formula & space group & system & method & remark & result \\
\hline
Hf5C2N3 & I4/mmm & +2.4% uniaxial strain along [001], other dimensions held & LDA & - & DOS within ~0.2 eV of EF 0.241 states/eV per atom \\
L10 NiFe & - & - & r2SCAN & - & DOS within ~0.2 eV of EF 0.592 states/eV per atom; mean Fermi speed 5.320 10⁵ m/s; spin polarization near the Fermi level -56.53 %; Voigt–Reuss–Hill shear modulus 78.97 GPa; Hill Young's modulus EH 208.5 GPa; stiffness matrix element C11 348.9 GPa \\
PrNi2Sb2 & I4/mmm & at 1.5 GPa & r2SCAN & not the ground state; doubtful & DOS within ~0.2 eV of EF 1.329 states/eV per atom \\
HfVW & Imma & - & MS2 & - & DOS within ~0.2 eV of EF 1.187 states/eV per atom \\
γ-MoNi3 & - & on the lattice of TaNi3 & PBE & - & DOS within ~0.2 eV of EF 0.855 states/eV per atom \\
CoNi2Si6 & Immm & +2.25% biaxial strain in the (001) plane & PBEsol & - & DOS within ~0.2 eV of EF 0.170 states/eV per atom; energy relative to the unstrained structure 12.88 meV atom⁻¹; mean in-plane normal stress in the tension-positive convention 6.847 GPa \\
CaCo2CO & Fmmm & at 8 GPa & vdW-DF-cx & - & DOS within ~0.2 eV of EF 0.487 states/eV per atom \\
MgPbF6 & P4/mmm & at 3 GPa & r2SCAN & - & DOS within ~0.2 eV of EF 0.283 states/eV per atom \\